Calculated properties

- Ag2VAsO6 [P-1]: mBJ theoretical smallest direct gap 1.517 eV
- Ag2Ga2S3Te [C2, #5], +1.5% (010) biaxial strain, out-of-plane dimension fixed: MS2 theoretical smallest direct gap 1.065 eV